Compound  Space group  Functional  Remark  Enthalpy of formation [eV per atom]
Mg2SnGeO6  R3  DFT-LDA  doubtful: it includes the strain energy of another functional's geometry  -2.43
LiNbSO  Pmm2  DFT (PBE)  -  -1.51
Ge2SbPTe5  P3m1  DFT-LDA  -  -0.03
tin indium telluride (SnIn2Te4)  R-3m  SevenNet-0 (machine-learned potential)  doubtful: it includes the strain energy of another functional's geometry  -0.31